Computed values

| Compound | Space group | System | Method | Remark | Ionization potential [eV] |
|---|---|---|---|---|---|
| orthorhombic ZnSiN2 (100) surface | - | 10.5 Å thick film | DFT (PBEsol) | - | 5.61 |
| CaC2-type BaO2 (001) surface | - | 10.4 Å thick film | PW91 | - | 4.19 |
| 1T-HfSe2 | P-3m1, no. 164 | free-standing 2D crystal, 1-layer slab | r2SCAN+rVV10 | - | 5.82 |
| Ga4Se3S | Cm, no. 8 | free-standing 2D crystal, 1-layer slab | HSE06@PBE | doubtful | 6.30 |